Calculated properties

Formula  Space group  System  Functional  Remark  Result
amorphous 2:3:1 indium-gallium-zinc oxide  -  O atom (bonded to 1 In and 2 Ga; 3.63 Å from the defect) at interstitial H (charge -1; as a hydroxyl; nearest metals Zn at 2.2 Å, In at 2.4 Å, In at 2.6 Å, In at 2.8 Å and Ga at 3.3 Å)  DFT (r2SCAN)  not checked against measurements; a learned potential made the glass; metals trap two of the electrons, and in HSE06 such forms are almost never as stable as charge +1; without the cell's charged background, about 0.2 eV higher per unit of positive charge; with the core hole its sign may differ  initial-state O 1s core-level shift (CLS) from the mean O binding energy in the defect-free film 0.28 eV; initial-state O 1s core-level binding energy shift relative to the same atom in the defect-free structure 0.26 eV
amorphous oxide of Ga and Zn in the atomic ratio 1:2  -  O atom (bonded to 1 Ga and 3 Zn; 3.99 Å from the defect) (the lower in coupling of 2 such) at an O vacancy (charge +2; the missing O was bonded to 2 Ga and 1 Zn; nearest metals Zn at 2.8 Å, Ga at 2.9 Å, Ga at 3.0 Å, Zn at 3.0 Å and Ga at 3.3 Å)  HSE06 on r2SCAN geometries  such values missed their lab check; a learned potential made the glass; includes a lasting rearrangement of the glass  oxygen-17 quadrupolar coupling C_Q 2.28 MHz
BeTe  F-43m, No. 216  (111) cleavage, with a stepped cut in a cell of 8.01 × 8.01 Å at 60°  HSE06 on r2SCAN geometries  not checked against measurements; may depend on the slab's thickness; may be of another magnetic state  ideal work of separation to form two relaxed surfaces in the most favorable configuration found with r2SCAN 1.254 J/m2
wurtzite GaN  -  defect pair of As replacing N and Be replacing Ga, charge 0, Cs symmetry, local vibrational mode: the 2nd highest of 2, in a phonon gap  DFT (r2SCAN)  its lab check passed, but had no case like this  harmonic frequency 418 1/cm